According to rev-vdW-DF2//r²SCAN+rVV10, the etch step (*Ge)(*Si)GeCl2 → the surface without it + GeCl2(g) (GeCl2 leaving; once the site has reacted with 1 HCl) on Si₀.₅Ge₀.₅(100)-2×1 with one Cl saturating the dangling bond of each dimer atom (at the Ge that starts bonded to Cl at 2.17, Cl at 2.18, Si at 2.41 and Ge at 2.45 Å, whose 2.41 Å bond breaks, whose 2.45 Å bond breaks, 1.22 nm² cell) (remark: r2SCAN+rVV10 missed its lab check on desorption; includes the strain of a crowded layer; one random arrangement of the alloy) has a ΔE_rxn (to separated products) of 1.31 eV and an E_des of the gaseous product of 0.57 eV. According to r²SCAN+rVV10, one Ne atom in non-crystalline GeS₂ (at one cell's bottleneck, in a ring of 9 Ge and 9 S atoms, centred 2.63 Å from the nearest atom of the undisturbed glass, closest contact Ne to S 2.94 Å) (remark: a learned potential made the glass) has a jump length across the barrier of 4.8 Å, a largest net host-atom displacement for the hop across the barrier of 0.2 Å, a migration energy Em for that individual jump from its shallower side, computed with coarser settings of 0.08 eV and an ETS − E(deeper site) for that single hop at coarser settings of 0.20 eV. At the RPBE level, Cd on Fe's site in bcc Fe (space group Im-3m) (remark: this method missed its lab check) shows a diagonal component of the isotropic elastic dipole tensor, P11 = P22 = P33 (positive for lattice expansion) of 12.8 eV. According to PBEsol on r²SCAN geometries, Bi impurity in ZrC (space group #225) (rich limits from the elemental reference phases or the onset of spontaneous vacancy formation, neglecting secondary compound phases) (remark: the same calculation in r2SCAN missed its lab check; this route is in doubt) has an equilibrium activation energy for diffusion by the Zr vacancy mechanism, relative to its most stable site (Zr-rich limit) of 11.13 eV and an activation energy for Zr-vacancy-mediated diffusion at equilibrium under C-rich conditions, referenced to the most stable site of 8.91 eV. At the PBEsol on HSE06 geometries level, Mg on B's site next to a vacancy of N in h-BN (space group P63/mmc) (at the measured lattice, charge +1, spin 1/2, about Cs symmetry, nucleus: B with 3 N at 1.42 to 1.47 Å, 1.42 Å from the atom with the most spin, mean of 2 alike) shows an isotropic hyperfine parameter a for ¹¹B of 3.67 MHz, an axial part b of the boron-11 hyperfine tensor (where A∥ = a + 2b) of 4.11 MHz, a ¹¹B quadrupolar coupling constant CQ of 3.37 MHz and a N↑ − N↓ in the atom's Voronoi cell of 0.016 electrons. According to rev-vdW-DF2, an ordered monolayer of the carboxylic acid C9H18O2 (R-COOH → RCOO* + ½ H2, R = octyl) on clean Ir(111) (remark: not checked against measurements; a thicker slab probably binds a little more strongly; a small difference, which magnifies errors) has an energy change per molecule added on taking the packing density from 3.93 to 4.49 per nm² (negative if energy is released) of -1.3 eV and an energy change per molecule added on taking the packing density from 4.49 to 5.24 per nm² (negative if energy is released) of -1.2 eV. According to r²SCAN with semicore states, an O atom (bonded to 3 In and 1 Zn at 2.11 to 2.26 Å) in non-crystalline In-Zn oxide of metal composition In:Zn = 2:1 (sample 7, generated by quenching, no defect introduced) (remark: such values missed their lab check; a learned potential made the glass) has a ¹⁷O QCC (C_Q) of 2.64 MHz. According to r²SCAN+rVV10 on rescaled rev-vdW-DF2 geometries, the Pd_Si defect 5.4 Å beneath the Sc-terminated (010) surface of ScSi (c < a < b setting) (remark: the same calculation in rev-vdW-DF2 missed its lab check on pure metals; run without spin, though it may be magnetic) has a substitutional energy of Pd at the Si site (μ_Pd and μ_Si from the pure solids) of 0.49 eV. According to optB88-vdW//rev-vdW-DF2, the reaction Rh(MeCp)* → Rh(cyclo[C(CH2)CHCHCHCH])* + H* on Rh(100) (remark: this method puts whole depositions too far uphill; a ligand is bound by another atom than usual; an adsorbate's ring lies on the surface, and has nearly left its metal) has a reaction energy with each species adsorbed separately of -0.40 eV. According to r²SCAN+rVV10, an NbOI2-type monolayer of NbOClI (Cl above, I below) (lowest form kept from a search in a 1×1 cell, on the polar form's lattice, space group P2) (remark: not checked against measurements; only roughly relaxed, and may have returned to the polar or another known form) has a total energy minus that of the polar form of 4 meV per 8-atom cell, a magnitude of the dipole potential step across it of 1.04 V and a thickness t between the top and bottom planes of atoms of 4.24 Å. According to rev-vdW-DF2, the reaction Ni(iPr-dad)2* + O* → Ni(CH3CH(CH3)NCHCHNC(CH3)CH3)(iPr-dad)* + OH* on Ni(111) (iPr-dad: 1,4-diisopropyl-1,4-diazabutadiene) (remark: this method missed its lab check) has an Ea relative to separately adsorbed reactants of 1.01 eV. At the G0W0@ωB97X-D3(BJ)//ωB97X-D3(BJ) level, gaseous NiO2 (name: nickel dioxide) (remark: not checked against measurements; a ground state's spin is unsure) shows a binding energy of occupied level 7, counted from the highest, with levels of like energy grouped of 12.5 eV, a binding energy of occupied level 8, counted from the highest, with levels of like energy grouped of 12.7 eV, a binding energy of occupied level 9, counted from the highest, with levels of like energy grouped of 13.2 eV, a binding energy of occupied level 10, counted from the highest, with levels of like energy grouped of 13.4 eV, a binding energy of occupied level 11, counted from the highest, with levels of like energy grouped of 14.2 eV and a binding energy of occupied level 12, counted from the highest, with levels of like energy grouped of 14.6 eV. According to r²SCAN ΔSCF on r²SCAN+rVV10 geometries, a Ta atom (in C8H24N4Ta; bonded to 4 N, and to Cu of the surface) of the adsorbed product of the step Ta(NMe2)5 → Ta(NMe2)4* + NMe2* on clean Cu(111) (adsorbed at a surface density of 1.14 × 10¹⁴ per cm²) (remark: not checked against measurements; the product may have lower forms; less sure for a transition metal in a compound) has a core-level Ta 4f7/2 binding-energy shift (relative to Ta bonded to 5 N in gaseous Ta(NMe2)5, after adding the adsorbate-free surface's work function) of 0.48 eV, an initial-state part of the Ta 4f7/2 shift (relative to Ta bonded to 5 N in gaseous Ta(NMe2)5, after adding the adsorbate-free surface's work function) of 2.72 eV and a final-state (screening) part of the Ta 4f7/2 shift (relative to Ta bonded to 5 N in gaseous Ta(NMe2)5, after adding the adsorbate-free surface's work function) of -2.24 eV. At the ωB97X-D3(BJ) level, the reactant complex of the gas-phase abstraction Mo((CH3)3CN)2(N(CH3)2)2 + OH → Mo((CH3)3CN)2(CH3NCH2)(N(CH3)2) + H2O (doublet) shows a ΔS with respect to the free reactants at 298 K and 1 bar of -148.4 J/(mol K), a length of the additional Mo-O bond between the two reactants of 2.01 Å, a Mayer bond order of the extra molybdenum–oxygen bond connecting the two reactant fragments of 0.83, a net charge of the first reactant fragment from Hirshfeld population analysis of 0.31 e and a net spin population on the first reactant fragment of 0.98. At the B3LYP-D4/C-PCM level, the first intermediate in the aqueous cleavage of the Ge-O bond of GeF3-OSi(OH)3 (a cluster model of a silicate of Ge) by HF with H3O⁺ (3 further explicit waters, etchant at 1 mol/L, its parts already together, associative path; at this point: adduct) shows a r(Ge–O_leaving) of 1.772 Å. At the binary-encounter-Bethe (BEB) theory on G0W0 levels//ωB97X-D3(BJ) level, gaseous AlH3(PMe3) (name: trihydrido(trimethylphosphine)aluminium) (remark: not checked against measurements) shows a total electron impact ionisation cross-section at 10 eV of 0.00116 Å², a total electron impact ionisation cross-section at 12 eV of 1.19 Å², a total electron impact ionisation cross-section at 15 eV of 3.28 Å², a total electron impact ionisation cross-section at 20 eV of 7.68 Å², a total electron impact ionisation cross-section at 30 eV of 13.5 Å² and a total electron impact ionisation cross-section at 50 eV of 17.4 Å².